MACE-MPA-0 (machine-learned potential) gives Mo3RuCN in Imm2 (-1% uniaxial strain along [100]) a volume of 12.0 A^3/atom.